First-principles data

When the N-Si pair (Nᵢ–Si_{Al}) in wurtzite AlN (space group P6₃mc) (charge -1, spin 1/2, about C1 symmetry, nucleus: Al with 4 N at 1.89 to 1.91 Å, 2.69 Å from the atom with the most spin) is calculated with HSE (remark: this charge is never the stable one; the isotropic part lacks core polarization), the ²⁷Al principal hyperfine constant Aii (smallest in magnitude) is 10.1 MHz, the intermediate-magnitude principal value of the ²⁷Al hyperfine tensor is -10.4 MHz and the largest-magnitude principal value of the ²⁷Al hyperfine tensor is -10.5 MHz.
When Ni at an interstitial site (Niᵢ) in corundum (Al₂O₃) (charge +1, spin 1/2, about Ci symmetry, nucleus: Al with 6 O at 1.83 to 1.99 Å, 3.7 Å from the atom with the most spin, mean of 2 alike) is calculated with HSE (remark: the isotropic part lacks core polarization), the ²⁷Al principal hyperfine constant Aii (smallest in magnitude) is -0.65 MHz, the intermediate-magnitude principal value of the ²⁷Al hyperfine tensor is -1.66 MHz and the largest-magnitude principal value of the ²⁷Al hyperfine tensor is -1.73 MHz.
We ran HSE on the Sc-Al pair (Sc_{Hf}–Al_{Hf}) in HfZrO₄ (space group Pc) (polar orthorhombic phase, Hf and Zr in alternate (001) planes, charge -1, spin 1/2, about C1 symmetry, nucleus: Al with 6 O at 1.91 to 2.01 Å, part of the defect, 1.91 Å from the atom with the most spin) (remark: this charge is never the stable one; the isotropic part lacks core polarization) and found that its ²⁷Al principal hyperfine constant Aii (smallest in magnitude) is -27.8 MHz, its intermediate-magnitude principal value of the ²⁷Al hyperfine tensor is -30.9 MHz and its largest-magnitude principal value of the ²⁷Al hyperfine tensor is -31.2 MHz.